Computed values

Compound	Case	Theory	Remark	Barrier to permeation (highest point of the easiest path through the glass, relative to the free gas) [eV]	Barrier to diffusion (highest point of the easiest path through the glass, relative to the lowest site) [eV]
SiO2 in the amorphous state	one NH3 molecule, closest guest–host pair H···O at 2.10 Å, in one cell's bottleneck, bounded by a ring of 12 Si plus 12 O and centred 2.2 Å from the nearest atom of the glass without the guest	PBE0-D3(BJ) on r²SCAN+rVV10 geometries	not checked against measurements; a learned potential made the glass; a lower path may be missing	0.49	1.20